Computed values

* MnSn2O6 (P42/mnm), metal: Li, role: cathode: r²SCAN+U mean voltage with Li down to 1.5 V 2.38 V, capacity for Li down to 1.5 V 230 mAh/g, change of volume with Li down to 1.5 V 30 %